Calculated properties

| compound | case | functional | remark | result |
|---|---|---|---|---|
| a stack of α-In2Se3-type In2S3 (fourfold side up), α-In2Se3-type In2S3 (fourfold side down) and α-In2Se3-type In2S3 (fourfold side down) (bottom to top) in AcBbA BaAcB AbBcA stacking | sites lettered from the bottom, anions in capitals | r2SCAN+rVV10 | not checked against measurements; rough, as the gap is nearly or fully closed | binding energy per interface between layers 15.81 meV/Å^2; potential step (top vacuum minus bottom vacuum) -1338.2 mV; 2D electric polarization along the upward surface normal -11.849 pC/m |
| 5-layer stack of WS2 in AbA BcB CbC AcA CbC stacking | registry given bottom first, anions in caps | r2SCAN+rVV10 | not checked against measurements | binding energy per interface between layers 22.42 meV/Å^2; potential step (top vacuum minus bottom vacuum) -53.0 mV; 2D electric polarization along the upward surface normal -0.469 pC/m |
| 5-layer stack of BN in Ab Bc Ab Bc Cb stacking | registry given bottom first, anions in caps | DFT-LDA | not checked against measurements; the LDA lacks long-range dispersion | binding energy per interface between layers 10.22 meV/Å^2 |
| 4L-WSe₂ with the stacking sequence AbA-CaC-AbA-BaB | registry given bottom first, anions in caps | r2SCAN+rVV10 | not checked against measurements | binding energy per interface between layers 22.03 meV/Å^2; potential step (top vacuum minus bottom vacuum) -0.4 mV; 2D electric polarization along the upward surface normal -0.004 pC/m |
| bilayer MoS₂ (0° twist, sliding from AbA BcB to AbA CaC) | under -2% biaxial strain, stacking listed bottom to top, anions in uppercase | optB86b-vdW | not checked against measurements; sensitive to the choice of valence shells | layer-layer binding energy 25.30 meV/Å^2; interlayer sliding barrier 14.10 meV per unit cell; sliding energy barrier per unit area 1.696 meV/Å^2; maximum shear stress along the interlayer sliding path 481 MPa |
| stack of α-In2Se3 (fourfold side down), α-In2Se3 (fourfold side down) and α-In2Se3 (fourfold side up) (bottom to top) in AbBcA CbBaC AcBbA stacking | registry given bottom first, anions in caps | optB86b-vdW | not checked against measurements; rough, as the gap is nearly or fully closed | binding energy per interface between layers 19.71 meV/Å^2; potential step (top vacuum minus bottom vacuum) -698.7 mV; 2D electric polarization along the upward surface normal -6.186 pC/m |
| sliding vdW homobilayer of GaSe (0° twist, initial stacking AbbA BccB, final stacking AbbA CaaC) | registry given bottom first, anions in caps | optB86b-vdW | not checked against measurements; sensitive to the choice of valence shells | layer-layer binding energy 18.64 meV/Å^2; interlayer sliding barrier 14.69 meV per unit cell; sliding energy barrier per unit area 1.192 meV/Å^2; maximum shear stress along the interlayer sliding path 276 MPa |